Simulation summary

We ran DSH on rhombohedral Ac2SeH4 [R-3m, No. 166] and found that its theoretical Eg is 4.0 eV.

We ran DFT (LDA) on tetragonal Rh2Co3 [I4/mmm, No. 139] (at 6 GPa) and found that its magnetization M is 0.9 μB/atom.

When V2NiRu7Si6 [Fmm2] (-0.75% biaxial strain in the (001) plane) is calculated with DFT (r2SCAN), the N(E) within ~0.4 eV of EF is 0.488 states/eV per atom, the elastic strain energy is 2.191 meV per atom and the average of the two in-plane principal stresses (tension taken as positive) is -3.551 GPa.

We ran r2SCAN+SOC on hexagonal Zr2S [P63/mmc, No. 194] (at 2.5 GPa) and found that its theoretical Eg is 0.0 eV.

We ran DFT (LDA) on rhombohedral CaTiH6 [R-3, No. 148] and found that its average volume per atom is 9 Å³ per atom.

We ran DFT-PBEsol on cubic MoPt12 [Im-3, No. 204] and found that its N(E) within ~0.4 eV of EF is 1.101 states/eV per atom.

We ran DFT-PBEsol on rhombohedral BaGdS2 [R-3m, No. 166] (-3.6% biaxial strain in the (0001) plane, other dimensions held) and found that its N(E) within ~0.2 eV of EF is 0.515 states/eV per atom, its Fermi-surface average of vF is 4.337 10⁵ m/s, its degree of spin polarisation around EF is -40.78 %, its largest atomic spin magnetic moment is 6.737 μB, its elastic strain energy is 31.70 meV per atom and its average of the two in-plane principal stresses (tension taken as positive) is -5.908 GPa.

We ran GLLB-SC on monoclinic Mg3In2P4 [C2/c, No. 15] (at 6 GPa) and found that its me* is 0.48 m0.

When monoclinic Yb4SiSe3 [P2/c, No. 13] is calculated with HSE12s, the theoretical Eg is 0.0 eV.

When orthorhombic Si5Ge4Sn [Imm2, No. 44] is calculated with hybrid DFT (HSE06), the average volume per atom is 22 Å³ per atom.

We ran MACE-MPA-0 (machine-learned potential) on orthorhombic Ti2AlO5 [Cmcm, No. 63] (remark: without LO-TO splitting) and found that its maximum zone-center phonon frequency (no LO-TO splitting) is 690 1/cm.

When orthorhombic Mn2Mo2Cr3Ru [Pmmm, No. 47] is calculated with MACE-MPA-0 (machine-learned potential), the softest optical mode frequency at q = 0 (negative if unstable) is 81.82 1/cm.

We ran r2SCAN+SOC on orthorhombic MoNbS4 [Pmmn, No. 59] (on the lattice of MoReS4) and found that its N(E) within ~0.4 eV of EF is 0.492 states/eV per atom.

When tetragonal Fe3Ir [P4/mmm, No. 123] (+3.6% biaxial strain in the (001) plane) is calculated with DFT-PBEsol, the strain perpendicular to the (001) plane is -4.274 %.

When monoclinic C7H8N4S [P21, No. 4] (at 2 GPa) is calculated with rVV10, the directionally averaged hole effective mass (harmonic mean) is 2.368 m0.

We ran PET-MAD-S 1.6 (machine-learned potential) on Ti3TaCd2C2 [P3m1] and found that its softest optical mode frequency at q = 0 (negative if unstable) is 54.38 1/cm.